Calculated properties

r2SCAN + spin-orbit coupling predicts that electrons in MgAl₂S₄ (space group R3̄m, no. 166) has a highest power factor over relaxation time (with a coefficient of at least 100 microvolt per K, 300 K) of 26 ×10¹⁰ W/(m K² s).
r2SCAN meta-GGA gives CaPtTeO₆ (space group P312, no. 149) a highest polar longitudinal frequency of 692 cm-1.
r2SCAN+rVV10 predicts that ordered BaTe₀.₈Se₀.₂ (space group Immm, no. 71) (300 K) has a cubic forces at classical thermal displacements percent of harmonic of 21, a four phonon percent of heat carrying phonons scattering of 17 and a tunnelling percent of conductivity of 6.
r2SCAN meta-GGA gives CsCd(NO₂)₃ (space group R3, no. 146) a refractive indices for light polarised (across c) of 1.696 and a refractive indices for light polarised (along c) of 1.689.
r2SCAN meta-GGA predicts that LaYO₃ (space group Ibca, no. 73) (600 K) has a lattice thermal conductivity of 3.0 W/(m K), an isotopically pure lattice thermal conductivity of 3.0 W/(m K), a lattice thermal conductivity in 100 nm grains of 2.2 W/(m K), a lattice thermal diffusivity of 1.3 mm²/s, an isochoric heat capacity of 2.38 MJ/(m³ K) and a heat capacity weighted anharmonic linewidth percent of frequency of 4.8.
r2SCAN + spin-orbit coupling gives AgInSeS (space group Cc, no. 9) (remark: The undoped crystal's own electrons and holes change the coefficient by 10 μV/K or more up to 10¹⁹ per cm³ at 900 K, and the second set's often at heavier doping and lower temperature too. Those values, of which some even have their sign reversed, hang on the gap, and on giving electrons and holes the same relaxation time. r2SCAN usually makes a gap too narrow. HSE06 gives these bands a gap of 1.22 eV) a undoped Seebeck coefficient (best conducting, 600 K) of -374 μV/K, a undoped Seebeck coefficient (best conducting, 900 K) of -270 μV/K, a undoped Seebeck coefficient (second, 600 K) of -429 μV/K, a undoped Seebeck coefficient (second, 900 K) of -282 μV/K, a undoped Seebeck coefficient (third, 600 K) of -426 μV/K and a undoped Seebeck coefficient (third, 900 K) of -289 μV/K.
r2SCAN + spin-orbit coupling gives electrons in CaZn2P2 (space group P-3m1) (remark: The undoped crystal's own electrons and holes change the coefficient by 10 μV/K or more up to 10¹⁸ per cm³ at 900 K, and the second set's often at heavier doping and lower temperature too. Those values hang on the gap, and on giving electrons and holes the same relaxation time. r2SCAN usually makes a gap too narrow. HSE06 gives these bands a gap of 1.51 eV) a Seebeck coefficient at 300 K (doping 1e+18 per cm³) of -521 μV/K, a Seebeck coefficient at 300 K (doping 1e+19 per cm³) of -324 μV/K, a Seebeck coefficient at 300 K (doping 1e+20 per cm³) of -145 μV/K and a Seebeck coefficient at 300 K (doping 1e+21 per cm³) of -42 μV/K.
r2SCAN+U+rVV10 gives LiVCl₄ (space group P1̄, no. 2) a mean on site force constant (Li) of 32 N/m, a mean on site force constant (V) of 195 N/m and a mean on site force constant (Cl) of 88 N/m.
r2SCAN + spin-orbit coupling predicts that electrons in CdZnSeS (space group P3m1) has a highest power factor over relaxation time (300 K) of 1.5 ×10¹⁰ W/(m K² s), a highest power factor over relaxation time (600 K) of 4.1 ×10¹⁰ W/(m K² s) and a highest power factor over relaxation time (900 K) of 7.4 ×10¹⁰ W/(m K² s).
r2SCAN + spin-orbit coupling predicts that holes in NaTbSe2 (space group R-3m) has a highest power factor over relaxation time (300 K) of 7.5 ×10¹⁰ W/(m K² s), a highest power factor over relaxation time (600 K) of 20 ×10¹⁰ W/(m K² s) and a highest power factor over relaxation time (900 K) of 33 ×10¹⁰ W/(m K² s).
r2SCAN+rVV10 gives Ba₂OTe (space group P4/nmm, no. 129) (600 K) a lattice thermal conductivity within one 100 nm grain (a) of 1.5 W/(m K), a lattice thermal conductivity within one 100 nm grain (b) of 1.5 W/(m K) and a lattice thermal conductivity within one 100 nm grain (c) of 0.70 W/(m K).
r2SCAN+rVV10 gives Y2CBr2 (space group R-3m) a rms displacement along one axis at 298 K (Y) of 0.081 Å, a rms displacement along one axis at 298 K (C) of 0.089 Å and a rms displacement along one axis at 298 K (Br) of 0.098 Å.
HSE06 + spin-orbit coupling gives electrons in ZnAlON (space group Pca2₁, no. 29) a Seebeck coefficient at 600 K (doping 1e+18 per cm³) of -435 μV/K, a Seebeck coefficient at 600 K (doping 1e+19 per cm³) of -242 μV/K and a Seebeck coefficient at 600 K (doping 1e+20 per cm³) of -87 μV/K.
r2SCAN meta-GGA predicts that YScO₃ (space group P6₃cm, no. 185) (remark: signs depend on the cell's orientation) has a piezoelectric strain coefficient (d15) of 0.2 pC/N, a piezoelectric strain coefficient (d31) of 0.2 pC/N and a piezoelectric strain coefficient (d33) of -1.5 pC/N.
r2SCAN meta-GGA predicts that Li₂AlO(BO₃) (space group P2₁/c, no. 14) has a nearest neighbours (B–O) of 1.34 Å, a nearest neighbours (Al–O) of 1.73 Å and a nearest neighbours (Li–O) of 1.91 Å.
r2SCAN+rVV10 predicts that AgAl₅Te₈ (space group P4̄2m, no. 111) has a rms displacement at 298 K (Ag, c) of 0.159 Å, a rms displacement at 298 K (Ag, perpendicular to c) of 0.164 Å, a rms displacement at 298 K (Al, c) of 0.119 Å, a rms displacement at 298 K (Al, perpendicular to c) of 0.113 Å, a rms displacement at 298 K (Te, c) of 0.114 Å and a rms displacement at 298 K (Te, perpendicular to c) of 0.116 Å.
r2SCAN meta-GGA predicts that CaTiTeO6 (space group P312) has a powder d of 2.31 pm/V, a largest d with pump and harmonic polarised alike of 3.35 pm/V and a Miller ratio of 0.094 pm/V.
r2SCAN meta-GGA predicts that rock salt ScS (space group Fm3̄m, no. 225) has a superconducting temperature at other mu star (0.10) of 10 K and a superconducting temperature at other mu star (0.16) of 6.7 K.
r2SCAN+rVV10 predicts that RaPH (space group R3m, no. 160) has a vibrational free energy (50 K) of 78 meV/atom, a vibrational free energy (100 K) of 73 meV/atom, a vibrational free energy (200 K) of 53 meV/atom, a vibrational free energy (298 K) of 23 meV/atom, a vibrational free energy (600 K) of -102 meV/atom and a vibrational free energy (1000 K) of -322 meV/atom.
r2SCAN meta-GGA gives ZnSnAsP (space group R3m, no. 160) (600 K) a lattice thermal conductivity (a) of 11 W/(m K), a lattice thermal conductivity (b) of 11 W/(m K) and a lattice thermal conductivity (c) of 4.3 W/(m K).
r2SCAN+rVV10 predicts that SnS₂ (space group R3̄m, no. 166) has a rms displacement at 298 K (Sn, c) of 0.137 Å, a rms displacement at 298 K (Sn, perpendicular to c) of 0.079 Å, a rms displacement at 298 K (S, c) of 0.119 Å and a rms displacement at 298 K (S, perpendicular to c) of 0.094 Å.
r2SCAN + spin-orbit coupling gives holes in scheelite CaWO₄ a Seebeck coefficient at 900 K (doping 1e+18 per cm³) of 850 μV/K, a Seebeck coefficient at 900 K (doping 1e+19 per cm³) of 651 μV/K, a Seebeck coefficient at 900 K (doping 1e+20 per cm³) of 453 μV/K and a Seebeck coefficient at 900 K (doping 1e+21 per cm³) of 256 μV/K.
r2SCAN meta-GGA gives TaAsO₄ (space group P1̄, no. 2) an electronic permittivity of 4.55, an ionic permittivity of 12.9, a refractive index of 2.13, a birefringence of 0.153, a reflectance below the gap of 0.131 and an electronic polarisability of 10.6 Å³ per formula unit.
r2SCAN meta-GGA predicts that Sr4HfO6 (space group R-3c) (at 600 K) has a frequency below which heat is carried in 100 nm grains (50%) of 62 cm-1 and a frequency below which heat is carried in 100 nm grains (90%) of 253 cm-1.